Computed values

- RbVOBr2Cl2 in C2: DFT (PBEsol) (remark: doubtful) static k value 7.3